Simulation summary

Q: What does rev-vdW-DF2//r²SCAN+rVV10 give for the etch reaction LaCl3(s) + 2 CH4(g) → LaCl(CH3)2(g) + 2 HCl(g) of bulk LaCl3 in P63/m (remark: only r2SCAN+rVV10 has a lab check's verdict)?
A: The total reaction energy per atom removed is 8.55 eV.

Task: estimate the r²SCAN ΔSCF on r²SCAN+rVV10 geometries result for a C atom (bonded to 3 H and N; C-N 1.50 Å; one of 4 alike) of intact adsorbed SiH(NMe2)3 on clean AlN(10-10) surface (coverage = 1.08/nm2) (remark: not checked against measurements; at best metastable, as a reacted form is lower).
Answer: shift in carbon 1s binding energy from that of carbon bonded to 3 H and N in tris(dimethylamino)silane vapour 0.31 eV, initial-state component of the C 1s chemical shift with respect to C with one N and 3 H neighbours in tris(dimethylamino)silane vapour 1.78 eV and final-state (screening) part of the C 1s shift (relative to C bonded to 3 H and N in gaseous SiH(NMe2)3) -1.47 eV

Q: What does rev-vdW-DF2 give for the band of the Si-H stretch of SiH bonded to three Si (one mode per cell) at the reacting site after the step NH3(g) → NH2* + H* (at the two atoms of one dimer (bare Si and bare Si)) on silicon (001) (clean, 2x1 reconstruction) (simulation cell of 2.4 nm²) (remark: not checked against measurements; the product may have lower forms)?
A: The IR intensity per cell with the field normal to the surface is 17 km/mol.

Q: What does r²SCAN+rVV10 give for bis(N,N'-diisopropylacetamidinato)manganese adsorbed on hydroxylated α-Al2O3(0001), with 15.3 bridging OH per nm² (coverage 0.73 per nm², intact)?
A: The surface deformation energy is 0.05 eV, the deformation energy of the adsorbate is 0.13 eV, the interaction energy of the deformed adsorbate and surface is -1.41 eV and the nonlocal correlation contribution to the adsorption energy (dispersion) is -0.90 eV.

Q: What does r2SCAN meta-GGA give for an H atom (neighbours Ga at 1.67 Å (which has 3 O), Zn at 1.97 Å (3 O), In at 2.27 Å (4 O); nearest O at 2.70 and 2.80 Å) at an O vacancy holding two H (charge +2; as one H on metal and a hydroxyl; the missing O was bonded to 2 In, 1 Ga and 1 Zn; nearest metals Ga at 1.9 Å, Zn at 2.1 Å, In at 2.3 Å, In at 2.5 Å and Zn at 3.3 Å) in amorphous InGaZnO4 (cooled at 3 K/ps) (remark: such values missed their lab check, which had only other elements; a learned potential made the glass)?
A: The ²H C_Q is 0.050 MHz and the electric field gradient asymmetry parameter is 0.35.

Task: estimate the r²SCAN ΔSCF result for a Ga atom (with a share of the trapped electrons; neighbours O at 1.88, 1.97, 2.16 and 2.35 Å; nearest metal Zn at 2.65 Å; 1.62 Å from the defect) at an O vacancy (charge 0; the missing O was bonded to 1 In, 1 Ga and 1 Zn; nearest metals Ga at 1.6 Å, Zn at 1.6 Å, In at 2.0 Å, In at 3.5 Å and Ga at 3.6 Å) in amorphous phase of In-Ga-Zn-O with 2:1:2 cation stoichiometry (remark: not checked against measurements; a learned potential made the glass).
Answer: Ga 2p XPS binding energy shift vs. the mean over Ga atoms in the defect-free film -0.37 eV

Q: What does r²SCAN+rVV10 give for a free-standing (011) slab of polar orthorhombic (Pca21) HfO2 with 8 cation layers (c-axis polarization, per 37 Å² cell: 2 extra F⁻ on the positive side, 2 F in place of O on the negative side) (remark: not checked against measurements; it may have no barrier to the lower form; only metastable)?
A: The vacuum level of the positively polarized surface relative to the negatively polarized surface is 0.35 eV.

Task: estimate the rev-vdW-DF2 result for CH3CH(CH3)CH(CH3)CH3 adsorbed on Ru/Si-terminated CsCl-type RuSi(110).
Answer: longest C-C bond length in the adsorbate 1.54 Å and d_C–H of the adsorbed species 1.14 Å

Task: estimate the DFT (PBEsol) result for polar o-HfO2 with 6.25% of the cations replaced by In and 1.56% of the O sites left vacant as compensation (ε_biax = -2%, (001) film, one Hf30In2O63 SQS, monodomain, axes: 1 long, 3 along P (P = 0 in fluorite)) (remark: not checked against measurements).
Answer: piezoelectric tensor element e33 -0.61 C m⁻², piezoelectric tensor element e31 -0.78 C m⁻², piezoelectric tensor element e32 -1.23 C m⁻², piezoelectric tensor element e15 0.04 C m⁻² and piezoelectric tensor element e24 0.77 C m⁻²

Q: What does PBEsol + Landauer transport give for O at the asymmetric 52.2° grain boundary (3 -4 0)/(2 -11 10) (Σ75) in bcc Mo (lowest arrangement found, 5.37 solute atoms per nm²) (remark: the same calculation in r2SCAN missed its lab check on pure metals' clean boundaries; a lower structure may exist)?
A: The change in specific resistance relative to the clean grain boundary is 0.231 fΩ m², the ASR (area-specific resistance) is 1.14 fΩ m², the average reflection probability R for electrons incident from the (3 -4 0) grain is 58.3 %, the average reflection probability R for electrons incident from the (2 -11 10) grain is 57.7 % and the Landauer conductance per unit area is 0.5103 ×10¹⁵ S/m².

Task: estimate the r2SCAN meta-GGA result for a Zn atom (bonded to 4 O; 3.61 Å from the defect) at interstitial H (charge -1; as H on metal; nearest metals Ga at 1.6 Å, Zn at 2.1 Å, Ga at 2.7 Å, Ga at 3.1 Å and Ga at 3.2 Å) in amorphous phase of In-Ga-Zn-O with 1:2:1 cation stoichiometry (remark: such values missed their lab check; a learned potential made the glass; usually not the lowest form at this charge; includes a lasting rearrangement of the glass).
Answer: ⁶⁷Zn NMR quadrupolar coupling parameter C_Q 35.6 MHz and electric field gradient asymmetry parameter 0.34

Q: What does a collision-limit estimate on PBE0-D3(BJ) give for the gas-phase reaction GaMe(NMe2)2 → Ga(NMe2)2 + Me (remark: not checked against measurements)?
A: The upper-limit estimate of log10(k_∞ / s⁻¹) at T = 200 °C is -16.4, the upper-limit estimate of log10(k_∞ / s⁻¹) at T = 300 °C is -10.4 and the upper-limit estimate of log10(k_∞ / s⁻¹) at T = 400 °C is -6.2.